First-principles data

| formula | space group | system | method | E_form [eV] |
|---|---|---|---|---|
| Ti6CuZn | #123 | neutral antisite Cu on the Zn sublattice, 32-atom cell, from the pure elements | PET-OMat-S (machine-learned potential) | 0.48 |
| Al2PAs | R3m | neutral As-on-P antisite (site 4 of 4), 48-atom cell, from the pure elements | PBEsol | 0.26 |
| NaBaHgSb | F-43m | neutral Hg vacancy, 32-atom cell, from the pure elements | r2SCAN | 0.27 |
| Mg3Sn2ZnO6 | #6 | neutral O monovacancy (next to 1 Mg and 3 Sn), 24-atom cell, from the pure elements | r2SCAN+D3(BJ) | 4.31 |
| MgGa3 | #139 | neutral Mg monovacancy, 36-atom cell, Mg-rich | MACE-MPA-0 (machine-learned potential) | 0.56 |
| ordered In0.4Ga0.6P | #5 | neutral P monovacancy (site 2 of 3), 30-atom cell, from the pure elements | r2SCAN+rVV10 | 3.53 |
| Fe3PtNi4 | #166 | neutral Fe monovacancy, 32-atom cell, from the pure elements | PBEsol | 1.59 |
| Pd5Cu3 | Cmmm | neutral Pd vacancy (site 2 of 3), 32-atom cell, Pd-rich | MACE-MPA-0 (machine-learned potential) | 1.26 |